vdW-DF3-opt1 predicts that InGaNSb [P3m1, no. 156] (remark: doubtful: the k-mesh, or the interpolation on it, may be too coarse) has a DOS within ~0.2 eV of E$_F$ of 0.291 states/eV per atom.
RPA@r²SCAN gives NaAg$_2$AlH$_6$ [Fm$\bar{3}$m, no. 225] a ΔE$_f$ of 0.36 eV atom⁻¹.
PBEsol+SOC gives CoV [Pm$\bar{3}$m, no. 221] (+1% [110] uniaxial strain) a DOS within ~0.2 eV of E$_F$ of 1.088 states/eV per atom, a largest atomic spin magnetic moment of 1.175 μB and a largest single-atom μ$_{orb}$ (magnitude) of 0.038 μB.
SCAN predicts that MgZrS$_2$ [P6$_3$/mmc, no. 194] has a mean atomic volume of 17.6 A^3/atom.
DD-RSH-CAM gives Bi$_2$LaInO$_6$ [R3, no. 146] an energy at which optical absorption first reaches 10 per micrometre of 4.923 eV, a reflectivity at 589 nm of 14.31 %, an index of refraction n for 589 nm light of 2.217, an imaginary part of the refractive index at 589 nm of 0.000, an index of refraction n for 193 nm light of 2.594 and an imaginary part of the refractive index at 193 nm of 1.253.
HSE06+D3(BJ) gives AsS$_2$ [P$\bar{3}$m1, no. 164] (remark: doubtful: it includes the strain energy of another functional's geometry) an energy per atom referenced to the P21 structure of 184.1 meV per atom.
PBEsol gives HfAuZn4 [P6/mmm] (-2.4% uniaxial strain along [0001]) a mean atomic volume of 15.2 A^3/atom.
mBEEF gives Mn$_2$HfTeO$_8$ [Cmmm, no. 65] (spin-polarized, FM) a net spin moment of 0.51 Bohr magnetons per atom.
HSE06 predicts that NiFeSb$_2$O$_8$ [Cmmm, no. 65] has a largest atomic spin magnetic moment of 2.031 μB.
LMBJ gives FeCuBi$_2$O$_6$ [R3, no. 146] (remark: not the ground state) a largest atomic spin magnetic moment of 1.233 μB.
PET-OMat-S (machine-learned potential) gives Mn6Pd5Ni [Immm] (remark: not the ground state) a lowest ω$_{opt}$(Γ) (< 0 if imaginary) of 75.39 cm^-1.
PBEsol predicts that ScFeC2 [Amm2] (-0.8% biaxial strain in the (001) plane) has a net spin moment of 0.20 Bohr magnetons per atom.
LDA predicts that anti-CdCl2-type Cs$_2$O (biaxial ε$_∥$ = -1.5%, (0001) plane) (remark: without LO-TO splitting) has a highest-frequency Γ mode without LO–TO splitting of 337 cm^-1.
WC predicts that Sr$_2$TeSe$_2$ [I4/mmm, no. 139] has a calculated smallest direct gap of 1.266 eV.
r²SCAN+D3(BJ) gives ordered SnS$_{0.5}$Se$_{1.5}$ [P3m1, no. 156] a mean atomic volume of 24.4 A^3/atom.
PBEsol predicts that Mn$_3$Fe$_2$IrSi$_6$ [C2/m, no. 12] has a mean atomic volume of 10.9 A^3/atom.